First-principles data

* yttrium bismuth telluride Y5Bi4Te5 (I4/mmm, no. 139): r2SCAN+rVV10 formation enthalpy -1.3 eV per atom